Task: estimate the r2SCAN+rVV10 result for a neutral Pd-on-Bi antisite in Pd3Bi2S2 (I213) (28-atom cell).
Answer: electronic DOS in a window of about ±0.4 eV centered on the Fermi energy 0.306 states/eV per atom

Q: What does r²SCAN give for an iron-on-cobalt substitution (Fe$_{\mathrm{Co}}$) in Co$_2$BaP$_4$ (I4/mmm) (1 of 8 replaced)?
A: The electronic DOS in a window of about ±0.4 eV centered on the Fermi energy is 0.578 states/eV per atom.